First-principles data

## α-Al2O3 in R-3c, Bi on Al's site, charge -1, spin 1/2, about C3 symmetry
r2SCAN on HSE06 geometries results
combined contribution of all aluminum atoms to the net spin magnetisation: 0.05 electrons
combined contribution of all bismuth atoms to the net spin magnetisation: 0.49 electrons
combined contribution of all oxygen atoms to the net spin magnetisation: 0.46 electrons